formula & space group & method & calculated band gap [eV] \\
\hline
Fe$_{4}$Li$_{2}$O$_{7}$ & P2$_{1}$ & r²SCAN+U & 2.4 \\
I$_{6}$IrLiRb$_{2}$ & P$\bar{3}$m1 & hybrid DFT (HSE06) & 2.5 \\
CaHf$_{2}$O$_{5}$ & Imm2 & r²SCANh & 4.9 \\
AsGeMn$_{2}$ & P$\bar{6}$m2 & DFT (r2SCAN) & 0.0 \\
inverse spinel zinc orthostannate & Imma & DFT (r2SCAN) & 1.6 \\
palladium chloride & P$\bar{3}$ & hybrid DFT (HSE06) & 1.8 \\
Cl$_{2}$Li$_{5}$N & R$\bar{3}$m & hybrid DFT (HSE06) & 3.1 \\
CrLa$_{2}$NiO$_{6}$ & P$\bar{1}$ & r²SCAN+U & 0.7 \\
Cs2AgCl4 & P4/mmm & hybrid DFT (HSE06) & 1.7 \\
CaMnO$_{6}$Tc$_{2}$ & R3 & hybrid DFT (HSE06) & 2.5 \\
anti-Ruddlesden-Popper Ca$_{4}$OSb$_{2}$ & I4/mmm & an optimally tuned hybrid with spin-orbit coupling & 1.7 \\
yttrium sesquiselenide & C2/m & hybrid DFT (HSE06) & 2.1 \\